ZrCl4 on Si(111) terminated by one OH group per surface Si atom, coverage 0.87 per nm², intact
functional: r2SCAN+rVV10
remark: an idealized termination; at best metastable, as a reacted form is lower in r2SCAN+rVV10
shortest bond length between an Zr atom of the adsorbate and an O atom of the surface: 2.23 angstrom
minimum H-bond length, surface O-H···Cl (H···acceptor distance): 2.13 angstrom
maximum change in Zr–Cl bond length upon adsorption: 0.173 angstrom